Ti2Pt9Ge (space group P4/mmm), neutral Pt vacancy (site 3 of 4), 24-atom supercell by DFT (LDA) (remark: doubtful: the average over energy may be far from the value at the Fermi level itself, and can even change the other way) → near-Fermi-level density of states (DOS, window half-width ≈ 0.4 eV) 0.513 states/eV per atom
Ba2Pd6GeAs(11-20) (space group R-3m), 13.3 Å slab by DFT-PBEsol → near-Fermi-level density of states (DOS, window half-width ≈ 0.2 eV) 0.300 states/eV per atom
ZnGeN2 (space group R3m), neutral Ge-on-Zn antisite defect, 28-atom supercell by PBE0 (remark: doubtful) → calculated maximum bandgap in the neighbourhood of the Fermi energy 0.778 eV, calculated E_LUMO − E_HOMO 0.778 eV [observed: ZnGeN2 (Pna21): band gap 3.4 eV (vapor-liquid-solid grown, photoluminescence)]
AlGa3Se2S2Te2 (space group P1) by DFT-r2SCAN → onset of the high-absorption region (α ≥ 10/μm) 2.888 eV, reflectance R at λ = 589 nm 22.96 %, refractive index at a wavelength of 589 nm 2.840, extinction coefficient at 589 nm 0.000, refractive index at a wavelength of 193 nm 2.041, extinction coefficient at 193 nm 1.961